Calculated properties

Within TASK, interstitial H near the interface of SiO2 on relaxed Si0.25Ge0.75(001) (1.5 Å from interface 2 in a-SiO2, bonded to 1 O for q = +1 and to 1 Si for q = -1) (remark: one site in one model; shallow levels aren't counted; its depth differs with its charge) is found to have a stable charge state q for E_F anywhere in the Si0.25Ge0.75 band gap of -1 e.